{"formula": "bare (100) face of TiN", "case": "reaction Hf(MeCp)2Me2 → Hf(MeCp)Me2* + MeCp* (Hf(MeCp)2Me2 = dimethylbis(methylcyclopentadienyl)hafnium), surface cell area 1.78 nm²", "xc": "r2SCAN+rVV10", "smallest of the 5 scissile hafnium–carbon bond distances at the transition state [angstrom]": 2.38, "longest of the 5 scissile Hf–C bond lengths in the TS geometry [angstrom]": 3.47, "lower bound on the saddle-point imaginary frequency [cm⁻¹]": 51}
{"formula": "distorted cubic TaN(100), bare", "case": "reaction HfCp2Cl2 → Hf(C5H5)Cl2* + C5H5* (HfCp2Cl2 = dichlorobis(cyclopentadienyl)hafnium), surface cell area 1.54 nm²", "xc": "r2SCAN+rVV10", "remark": "a structure isn't fully relaxed; the ideal slab's distortion is peculiar to this cell; the saddle covers only part of the step", "smallest of the 5 scissile hafnium–carbon bond distances at the transition state [angstrom]": 2.84, "longest of the 5 scissile Hf–C bond lengths in the TS geometry [angstrom]": 4.66, "lower bound on the saddle-point imaginary frequency [cm⁻¹]": 40}